formula; space group; system; method; remark; residual (zero-temperature) resistivity [μΩ cm]; ρ_res/c (c = defect concentration) [μΩ cm per % of sites]
Cu; Fm-3m; randomly distributed substitutional Zr on Cu sites, N_defects/N_sites = 2.9/100, static ions, directional average; LDA + Kubo-Greenwood on PBEsol geometries; -; 30.0; 10
W; Im-3m; randomly placed Ru atoms on W sites, 3.0 per 100 lattice sites, atoms at rest, averaged over directions; PBEsol + Kubo-Greenwood; -; 10.7; 3.6
Al3Sc; Pm-3m; randomly placed Cu atoms on Al sites, 12.0 per 100 lattice sites, or 16% of the Al sites, atoms at rest, averaged over directions; LDA + Kubo-Greenwood on PBEsol geometries; -; 47.6; 4.0
NiAl; Pm-3m; randomly distributed substitutional Rh on Ni sites, 6% of Ni sites, equivalent to 2.8 per 100 total lattice sites, no thermal vibrations, isotropic average; r²SCAN + Kubo-Greenwood on PBEsol geometries; -; 6.7; 2.4
NiSi; Pnma; randomly distributed substitutional Nb on Ni sites, 12% of Ni sites, equivalent to 6.2 per 100 total lattice sites, no thermal vibrations, isotropic average; PBEsol + Kubo-Greenwood; "a cell changed shape, which a film might not allow; not fully relaxed"; 172; 28
Ir; Fm-3m; randomly placed Sn atoms on Ir sites, 5.8 per 100 lattice sites, atoms at rest, averaged over directions; PBEsol + Kubo-Greenwood; -; 26.3; 4.6
NiSi2; Fm-3m; randomly distributed substitutional Cu on Si sites, 9% of Si sites, equivalent to 5.8 per 100 total lattice sites, no thermal vibrations, isotropic average; PBEsol + Kubo-Greenwood; over 15% unsure, as the sampled cells differ; 34.6; 6.0
Ru; P63/mmc; randomly distributed substitutional Mg on Ru sites, N_defects/N_sites = 3.1/100, static ions, directional average; r²SCAN + Kubo-Greenwood on PBEsol geometries; -; 19.2; 6.1